{"formula": "Cs2SnBrClI4", "sg": "I4mm", "case": "-1.5% biaxial strain in the (001) plane", "xc": "LDA", "strain energy [meV atom⁻¹]": 1.958, "mean in-plane normal stress in the tension-positive convention [GPa]": -0.621}
{"formula": "cubic MnAu", "sg": "Pm3̄m", "case": "+0.5% uniaxial strain along [001]", "xc": "vdW-DF", "volume [Å3/atom]": 18}
{"formula": "orthorhombic SrNi₂Ta₂O₉", "sg": "Cmc2₁", "xc": "r2SCAN", "largest on-site spin moment [μ_B]": 1.230}
{"formula": "tetragonal MgCuAsBr", "sg": "P4/mmm", "xc": "PW91+SOC", "calculated band gap [eV]": 0.0}
{"formula": "tetragonal RbYHf₂O₆", "sg": "P4/mmm", "xc": "MACE-MPA-0 (machine-learned potential)", "volume [Å3/atom]": 14}
{"formula": "trigonal CaBe₂N₂", "sg": "P3̄m1", "xc": "PET-MAD-S 1.6 (machine-learned potential)", "bulk modulus [GPa]": 158}
{"formula": "rhombohedral BiAlO₃", "sg": "R3m", "case": "-1.2% biaxial strain in the (0001) plane", "xc": "revPBE", "volume [Å3/atom]": 12}
{"formula": "tetragonal CaLaSn₆", "sg": "P4/mmm", "case": "+1% biaxial strain in the (110) plane", "xc": "PBEsol", "calculated band gap [eV]": 0.0}
{"formula": "MoWO5", "sg": "I4mm", "xc": "PET-OMat-S (machine-learned potential)", "softest optical mode frequency at q = 0 (negative if unstable) [1/cm]": -36.25}
{"formula": "beta-HGaO₂", "sg": "Pmn2₁", "xc": "r2SCAN", "remark": "doubtful", "directional harmonic mean hole mass ⟨1/mh*⟩⁻¹ [m_0]": 1.182}
{"formula": "Fe3NiP4", "sg": "Pm", "xc": "rSCAN", "density of electronic states g(E) within roughly 0.2 eV on either side of the Fermi level [states/eV per atom]": 0.311}
{"formula": "rhombohedral TiZr₂Ge", "sg": "R3̄m", "xc": "PBE", "remark": "not the ground state", "density [g/cc]": 6.535, "nearest-neighbor distance averaged over all atoms [Å]": 2.920, "a-axis lattice constant [Å]": 4.771, "unit cell dimension c [Å]": 11.72, "average of the 8 shortest interatomic distances from the Ge site [Å]": 2.924}
{"formula": "rhombohedral GaAl₃O₆", "sg": "R3", "xc": "PBEsol", "CBM effective mass [m_0]": 0.38}
{"formula": "rutile germanium oxide", "sg": "P4₂/mnm", "xc": "HSE06", "calculated band gap [eV]": 3.1, "lab value": "band gap 4.68 eV (rutile)"}
{"formula": "tetragonal Sc₂GaN₃", "sg": "I4/mmm", "xc": "HSEsol", "calculated lowest direct bandgap [eV]": 1.544}
{"formula": "bismuth(III) telluride (Bi₂Te₃)", "case": "2D sheet", "xc": "HSE06", "IP [eV]": 5.7}
{"formula": "Li3AsO4", "sg": "Pmn21", "xc": "HSE06@PBE", "calculated lowest direct bandgap [eV]": 6.179}
{"formula": "orthorhombic W₂Se₃Te", "sg": "Pmm2", "xc": "PET-OMat-S+D3(BJ) (machine-learned potential)", "E_f [eV atom⁻¹]": -0.4}
{"formula": "vacancy-ordered double perovskite cesium hexachlorohafnate", "xc": "PBE", "volume [Å3/atom]": 35}
{"formula": "alpha-quartz silicon dioxide", "sg": "P3₂21", "case": "+3.6% biaxial strain in the (0001) plane", "xc": "PET-OMat-S (machine-learned potential)", "strain energy [meV atom⁻¹]": 9.149, "mean in-plane normal stress in the tension-positive convention [GPa]": 2.913}
{"formula": "trigonal CdHgTe₂", "sg": "P3m1", "xc": "Stillinger-Weber (force field)", "volume [Å3/atom]": 34}
{"formula": "molybdenum ditelluride (MoTe₂)", "case": "2D sheet", "xc": "PBEsol", "electron affinity χ [eV]": 3.7}
{"formula": "monoclinic AgCuAl", "sg": "C2/m", "case": "+3% biaxial strain in the (001) plane", "xc": "r2SCAN", "remark": "doubtful", "strain energy [meV atom⁻¹]": 1.547}
{"formula": "cubic lithium iodide (LiI)", "sg": "Fm3̄m", "case": "at 1 GPa", "xc": "GW (G0W0 from LDA)", "calculated lowest direct bandgap [eV]": 6.096, "lab value": "LiI (rock salt, Fm-3m) at ambient pressure: band gap 6.1 eV (mostly low-temperature values)"}